DFT results

r2SCAN meta-GGA predicts that hexagonal Ca3AsP2 (P-62m) has a bulk modulus of 54 GPa. revTPSS gives tetragonal Tm5Co2Ag (I4/mcm) a density of 10.31 g/cm³ and a states at Fermi level of 0.71 per eV per atom. HSE06 hybrid DFT gives chalcopyrite MgSiP2 (I-42d) (carriers: electrons) a least vertical distance from the electrons' band to the next, near its edge, in HSE06, up to 5 eV of 1.20 eV. r2SCAN+rVV10 predicts that inverse perovskite Sr3GeO (Pnma) has a bulk modulus of 51 GPa. r2SCAN meta-GGA predicts that monoclinic Na2H(BH4) (Cm) has a density of 1.19 g/cm³, an energy above competing phases of 43 meV/atom and a cohesive energy of 2.82 eV/atom. r2SCAN meta-GGA predicts that orthorhombic Hf3V2Ga6 (Pmmn) has a net moment of 0.00 μB per atom. r2SCAN+DMFT at 600 K with a fixed double counting gives Fe3Al2B2 (Cmmm) a magnetic ions' share of the states at the poorer edge of the gap by DMFT, taken as 0 if there is no gap or a wide band sets it of 0.00 %. HSE06 hybrid DFT gives monoclinic Cu2ZnGeTeS3 (Cm) a computed least direct gap of 1.13 eV and a computed band gap with spin-orbit coupling of 1.11 eV. r2SCAN+U gives monoclinic Nb2MoO6 (P2/c) a shear modulus of 90 GPa and a Young's modulus of 232 GPa. r2SCAN's bands and phonons, by Fröhlich's formula gives trigonal CaBe2P2 (P-3m1) a Fröhlich coupling α of the more strongly coupled carrier, with r2SCAN's phonons of 0.7. r2SCAN+rVV10 predicts that orthorhombic PdPS (Pbcn) has an energy of formation of -0.51 eV per atom. HSE06 hybrid DFT predicts that hexagonal Ba4OF6 (P6_3mc) has a computed band gap of 5.33 eV. DFT (PBEsol) predicts that trigonal Th3SiBi2 (P-3m1) has a net moment of 0.00 μB per atom. r2SCAN meta-GGA predicts that the (1 1 0) face of monoclinic K2NaAlO3 (C2/m) has a surface energy of 0.46 J/m². r2SCAN meta-GGA predicts that the (1 0 3) face of tetragonal ThRu2Ge2 (I4/mmm) has a work function of 4.09 eV. r2SCAN meta-GGA predicts that cubic Mn7Fe (Im-3m) has a volume of 13.7 Å³ per atom. r2SCAN meta-GGA predicts that the (3 1 0) face of cubic Ti3SnO (Pm-3m) has a surface energy of 1.41 J/m². r2SCAN meta-GGA gives orthorhombic Ba3MoN4 (Pbca) a density of 5.44 g/cm³, an energy above competing phases of -62 meV/atom and a cohesive energy of 4.95 eV/atom. r2SCAN+rVV10 predicts that diamond cubic Si has a bulk modulus of 98 GPa. In the lab, it shows a bulk modulus of 97.6 GPa. r2SCAN+U predicts that BaCuB2O5 (C2) has a density of 4.24 g/cm³ and an energy above competing phases of 13 meV/atom. r2SCAN+rVV10 predicts that the (2 0 -1) face of monoclinic Pt2Bi3Sb (P2_1) has a surface energy of 0.98 J/m². r2SCAN meta-GGA predicts that alpha″-Fe8N has an energy of formation of -0.06 eV per atom. Measurements on Fe8N (phase not stated) find a formation enthalpy of -11.286 kJ/mol, or -0.012997 eV/atom (298 K). r2SCAN meta-GGA predicts that tetragonal Sr5Si2Bi (I4/mcm) has an energy of formation of -0.71 eV per atom. DFT (PBEsol) predicts that the (1 1 1) face of orthorhombic TaB (Cmcm) has a surface energy of 3.52 J/m². r2SCAN meta-GGA gives the (0 1 0) face of monoclinic Ti4Sn (P2_1/m) a work function of 4.14 eV. r2SCAN meta-GGA gives the (2 1 0) face of cubic CuS2 (Pa-3) a work function of 5.40 eV. DFT (PBEsol) gives Er3Fe2Si3 (Cmcm) a shear modulus of 75 GPa and a Young's modulus of 186 GPa. r2SCAN meta-GGA gives monoclinic Ga2Si2O7 (C2/c) a net moment of 0.00 μB per atom. HSE06 hybrid DFT predicts that orthorhombic Ac3CoO6 (Cmc2_1) has a computed band gap of 3.26 eV. r2SCAN meta-GGA predicts that Zr3AlO (Cmcm) has a bulk modulus of 146 GPa. a learned potential predicts that tetragonal CuCrTeO6 (P4_2nm) (pair: Cr Cu) has a cost of the cheapest exchange of two atoms by a learned potential, in cells that it relaxed and DFT didn't of 0.33 eV and a height of the lowest other order in the smallest cells, or in any if it lies clearly below the crystal, by a learned potential, in cells that it relaxed and DFT didn't of 8 meV per atom. r2SCAN meta-GGA gives TiPN3 (C2/c) (no spin) a shear modulus of 122 GPa and a Young's modulus of 309 GPa.